Al2 Cu1 in I4/mcm, #140, isolated [001] nanowire with a diameter of 1.72 nm, made, 78 atoms per repeat, as Al52Cu26, 300 K, current along the wire by RPBE on rescaled r²SCAN geometries (remark: not checked against measurements) => conductivity normalised by its bulk value at the same constant τ 0.158